ZnMoO<sub>4</sub> (No. 88) was studied in DFT (r2SCAN), where its net spin moment equals 0.00 μ_B/atom.
Within DFT (r2SCAN), ScBeAl2 (Cmcm) is found to have a net spin moment of 0.00 μ_B/atom.
Mg<sub>4</sub>Sb<sub>2</sub>Te (No. 227) was studied in DFT (PBE), where its net spin moment equals 0.00 μ_B/atom.
NaCu<sub>3</sub>Mg<sub>4</sub>O<sub>12</sub> (No. 204) was studied in DFT (r2SCAN), where its net spin moment equals 0.30 μ_B/atom.
Within r²SCAN+U, CoVF<sub>8</sub> (No. 15) is found to have a net spin moment of 0.00 μ_B/atom.
Within DFT (r2SCAN), SrCaGe (Pnma) is found to have a net spin moment of 0.00 μ_B/atom.
MgCoN (No. 131) was studied in DFT (r2SCAN), where its net spin moment equals 0.00 μ_B/atom.
Within DFT (PBE), BiAsO4 (I41/a) is found to have a net spin moment of 0.00 μ_B/atom.
RbMn<sub>2</sub>SbS (No. 107) was studied in r²SCAN+rVV10, where its net spin moment equals 0.00 μ_B/atom.
Ca<sub>5</sub>B<sub>3</sub>CN<sub>5</sub> (No. 107) was studied in r²SCAN+rVV10, where its net spin moment equals 0.00 μ_B/atom.
TaWC<sub>2</sub> (No. 160) was studied in DFT (r2SCAN), where its net spin moment equals 0.00 μ_B/atom.
Within r²SCAN+rVV10, Cr2OBr2 (Fddd) is found to have a net spin moment of 0.00 μ_B/atom.